{"formula": "bare Cu(111) surface", "case": "reaction [C4H9S]* + TiI4 → I* + [C4H9S]TiI3 at a full inhibitor layer of butanethiol (bound by BuSH → C4H9S* + ½ H2; 6.1 per nm²), less one molecule per cell,, surface cell area 1.48 nm², p = 10 Pa", "xc": "transition-state theory on rev-vdW-DF2//r2SCAN+rVV10", "remark": "not checked against measurements; from a constrained structure, not a true saddle; the top may be a constrained point on the way into the layer; with estimated vibrations", "E_a(from adsorbed state, 400 °C) in the Arrhenius rate law [eV]": 1.98, "log10 of the first-order rate constant for reaction of the adsorbed species, in s⁻¹, at 400 °C": -1.7, "log10 k_r (reverse reaction, k_r in s⁻¹) at 400 °C": -1.9, "log10 of the reactive sticking coefficient at 400 °C": -14.4}